HSE06@PBE predicts that the (010) surface of HfSiO4 (Cmmm) (6.6 Å film) has a calculated band gap of 3.97 eV. Experiment gives bulk HfSiO4 (amorphous) a band gap of 6.0 eV.
GGA-PBEsol gives Zr incorporated on the Nb sublattice (Zr_Nb) in rock-salt NbC (Fm-3m, #225) (1 out of 16) a substitution energy of -0.51 eV.
PET-OMAD-S (machine-learned potential) gives an YSc4N5(010) slab (Immm, #71) (6.9 Å thick film) a surface energy of 1.25 J/m².
EAM (force field) predicts that a Co2PdNi2(110) slab (I4mm, #107) (3.5 Å thick film) has a surface energy of 1.88 J/m².
PET-OMAD-S (machine-learned potential) gives Sb incorporated on the Ge sublattice (Sb_Ge) in ordered Ge0.25Si0.75 (Amm2, #38) (doped at 1 in 8, biaxially strained by +0.75% in the (11-20) plane) a substitution energy of 0.75 eV.
PW91 gives the (11-20) surface of alpha-GeTe (R3m) (8.4 Å film) a surface energy of 0.21 J/m².
HSE06@PBE predicts that MgO (P42/mnm) has a calculated band gap of 4.93 eV. In experiments on MgO (Fm-3m), the band gap is 7.7 eV (direct, optical).
GGA-PBE predicts that a hcp Ni(11-20) slab (3.7 Å thick film) has a work function of 4.44 eV. As measured, Ni (Fm-3m) has a work function of 5.01 eV (outgassed surface, photoelectric threshold).